compound & system & method & remark & peak cross-section of the O K-edge absorption (1st of 2 peaks) [Mb] & peak cross-section of the O K-edge absorption (2nd of 2 peaks) [Mb] \\
\hline
amorphous InGaZnO4 & O atom (neighbours Ga at 1.87 Å (which has 4 O), In at 2.09 Å (6 O), In at 2.13 Å (5 O), Zn at 2.31 Å (5 O)), defect-free, quenched sample 7, rearranged to a lower form, 1 eV broadening, energy scale calibrated to ZnO's measured peak & r²SCAN with a full core hole & not checked against measurements; a learned potential made the glass & 1.37 & 0.80 \\